Calculated properties

Within DFT-r2SCAN, an O atom (bonded to 1 In, 1 Ga and 1 Zn; 3.23 Å from the defect) at an O vacancy holding one H (charge +1; as H on metal; the missing O was bonded to 2 In and 2 Zn; nearest metals In at 2.0 Å, Zn at 2.2 Å, In at 2.2 Å, Zn at 2.3 Å and Ga at 3.4 Å) in low-density amorphous InGaZnO$_{4}$ (5.24 g/cm³) (remark: not checked against measurements; a learned potential made the glass; without the cell's charged background, about 0.2 eV higher per unit of positive charge; with the core hole its sign may differ) is found to have an O 1s binding energy shift without final-state effects, relative to the O average in the defect-free film of -0.21 eV and an initial-state O 1s core-level binding energy shift relative to the same atom in the defect-free structure of 0.20 eV.